Computed values

Within r2SCAN+rVV10, BrClTl2 [Fm-3m] is found to have a lowest optic-mode frequency ω_opt,min of 46 cm^-1 and a frequency of the highest optical mode at the Γ point (LO–TO splitting included) of 147 cm^-1.